DFT results

Q: What does r2SCAN give for Fe1 O8 Pt3 in P6₃mc (remark: without LO-TO splitting)?
A: The ω_max(Γ) is 622 cm^-1.

Q: What does r²SCAN+U give for Ni1 O10 P2 V2 in P2₁/c?
A: The nickel phonon band centre is 222 cm^-1, the vanadium phonon band centre is 347 cm^-1, the phosphorus phonon band centre is 645 cm^-1 and the oxygen phonon band centre is 509 cm^-1.